First-principles data

TaRuCoMg in F4̄3m / PBEsol / average DOS within approximately ±0.2 eV of the Fermi level 0.183 states/eV per atom / average band velocity magnitude at EF 3.779 10⁵ m/s / Voigt–Reuss–Hill shear modulus 104.3 GPa / polycrystalline Young's modulus (Hill) 267.1 GPa / elastic constant C11 341.8 GPa / elastic constant C12 134.3 GPa
Cs₂SiCl₅I in I4mm / PET-MAD-S 1.6+D3(BJ) (machine-learned potential) (remark: without LO-TO splitting) / maximum zone-center phonon frequency (no LO-TO splitting) 406 1/cm